First-principles data

Within hybrid DFT (HSE06), Al1 As9 In8 (Cm) (short dopant–dopant distance) is found to have a minimum distance between the two aluminum atoms of 4.210 angstrom.